YRhIn5 in P4/mmm / DFT (r2SCAN) / real relative permittivity (n² − k²) at 633 nm -1.4 / dielectric loss factor ε″ at 633 nm wavelength 26
MoNiPt2 in Pmmn / DFT (r2SCAN) / interband ε2 at 3 eV 27 / interband ε2 at 5 eV 8.9
MgHfRh2 in P4/mmm / DFT (r2SCAN) / Drude plasma energy ħΩ_p 2.95 eV / vF,rms 6.64 ×10⁵ m/s / product of electrical resistivity ρ and carrier mean free path λ 38.8 ×10⁻¹⁶ Ω m² / minimum plasma frequency 2.83 eV / ωp,max 3.00 eV / best-axis ρλ 38.6 ×10⁻¹⁶ Ω m²
HfZrB4 in Immm / DFT (r2SCAN) / ħω_p (intraband, unscreened) 4.67 eV / smallest eigenvalue of the unscreened plasma frequency tensor 4.53 eV / ħω of the lowest plasmon 21.47 eV / solar absorptivity of the opaque material 45 % / T_lum (film thickness 10 nm) 22 % / spectral width of the indefinite-permittivity range 0.00 eV
SrRh2SnSb in P4/nmm / DFT (r2SCAN) / ΔHf -0.71 eV per atom
Ti2MnCoIr2Al2 in P-4m2 / DFT (r2SCAN) (remark: metallic, and in good metals electrons carry most of the heat) / Pugh ratio (K/G) 1.99 / speed of sound (longitudinal) 5.45 km s⁻¹ / shear sound velocity 2.99 km s⁻¹ / average sound velocity 3.33 km s⁻¹ / Debye temperature 413 K / κ_min 1.1 W/(m·K)
La3Mg2Zn in Cmmm / DFT (r2SCAN) / 450 nm reflectance 59 % / 550 nm reflectance 60 % / 633 nm reflectance 61 % / 650 nm reflectance 61 %
Pb2OBrF in Cmme / DFT (r2SCAN) / 6s orbital population per Pb atom (occupied states) 1.8 / centre of gravity of the occupied Pb 6s states with respect to the top of the valence band -5.64 eV / 6p orbital population per Pb atom (occupied states) 1.0 / centre of gravity of the occupied Pb 6p states with respect to the top of the valence band -2.73 eV / 2p orbital population per O atom (occupied states) 4.9 / centre of gravity of the occupied O 2p states with respect to the top of the valence band -2.09 eV